First-principles data

Ni2Al5 (space group R-3m), (11-20) surface, 4.2 Å film by MACE-MPA-0 (machine-learned potential) → surface formation energy 1.3 J/m2
LaNiZnSi (space group Cmmm, No. 65), (100)-oriented surface, film 4.2 angstroms in thickness by DFT (r2SCAN) (remark: doubtful: it includes the strain energy of another functional's geometry) → surface formation energy 1.2 J/m2
C14 ZrMn2, (10-10)-oriented surface, film 12.6 angstroms in thickness by DFT (PBEsol) → surface formation energy 2.6 J/m2
bcc Fe, (110)-oriented surface, film 4.0 angstroms in thickness by EAM (force field) → surface formation energy 1.4 J/m2; vs experimental value: Fe (Im-3m): mean surface energy 2.1 J/m² (generally measured just below the melting point)
LaIn3 (space group Pm-3m), (111) surface, 5.4 Å film by SevenNet-l3i5 (machine-learned potential) → surface formation energy 0.5 J/m2
SnS (space group Pnma, No. 62), (010)-oriented surface, film 8.1 angstroms in thickness by DFT (PBEsol) → surface formation energy 0.4 J/m2
TaPbSe2 (space group P-6m2, No. 187), (11-20)-oriented surface, film 7.0 angstroms in thickness by DFT (r2SCAN) (remark: doubtful: it includes the strain energy of another functional's geometry) → surface formation energy 0.8 J/m2
HfZrTi2N2 (space group Cmmm, No. 65), (100)-oriented surface, film 10.4 angstroms in thickness by PET-OMat-S (machine-learned potential) → surface formation energy 1.9 J/m2
LaRh2As2 (space group P4/nmm, No. 129), (100)-oriented surface, film 8.7 angstroms in thickness by PET-OMat-S (machine-learned potential) → surface formation energy 0.9 J/m2
MnP-type IrSi (space group Pnma), (001) surface, 6.3 Å film by DFT (PBEsol) → surface formation energy 2.4 J/m2
fct FePt, (110)-oriented surface, film 9.5 angstroms in thickness by DFT (PBEsol) → surface formation energy 2.5 J/m2
ScTaFe2 (space group Fm-3m, No. 225), (110)-oriented surface, film 4.3 angstroms in thickness by PET-OMat-S (machine-learned potential) → surface formation energy 1.8 J/m2
ZrTaC2 (space group R-3m), (10-10) surface, 4.6 Å film by DFT (PBE) (remark: doubtful: it includes the strain energy of another functional's geometry) → surface formation energy 3.8 J/m2
GeSiN2O (space group P21, No. 4), (100)-oriented surface, film 9.6 angstroms in thickness by DFT (PBEsol) → surface formation energy 1.7 J/m2
AlGa3N4 (space group Cm, No. 8), (010)-oriented surface, film 6.3 angstroms in thickness by DFT-LDA (remark: doubtful: it includes the strain energy of another functional's geometry) → surface formation energy 2.2 J/m2
In2TeS (space group Pmn21, No. 31), (100)-oriented surface, film 8.4 angstroms in thickness by SevenNet-0 (machine-learned potential) → surface formation energy 0.0 J/m2